In2Co4NbTa (space group P4/mmm) was studied in r2SCAN meta-GGA, where its net magnetization equals 0.00 μB per atom.

Within HSE06 hybrid DFT, ThCr6O8 (space group Cmmm) is found to have a calculated minimum direct energy gap of 2.98 eV, a density of 5.96 g cm⁻³ and an energy above the convex hull of competing phases of 91 meV atom⁻¹.